First-principles data

crystal, system, functional, remark, ⁶⁹Ga isotropic hyperfine coupling [MHz], ⁶⁹Ga anisotropic hyperfine parameter b (A∥ = a + 2b) [MHz]
GaN, "Mn atom occupying a Ga lattice site, charge +2, spin 1, about C3v symmetry, nucleus: Ga with 4 N at 1.92 to 2.05 Å, 3.21 Å from the atom with the most spin, mean of 9 alike", HSE06, the isotropic part lacks core polarization, 26.2, 1.77